Computed values

compound & case & theory & remark & potential energy change ΔE_pot from the resting slab and far-off projectile [eV] \\
\hline
monoclinic HfO2(-111) after fluorination to a coverage of 18.3 F/nm² & one impact of a neutral 25 eV F atom, incident along the normal, on a line that passes 1.14 Å from F 1.0 Å above the top and 1.30 Å from Hf 0.5 Å below the top, slab at 0 K, at the moment of the greatest force on the projectile & PBEsol on r2SCAN geometries & not checked against measurements; one trajectory, not a mean & 10.45 \\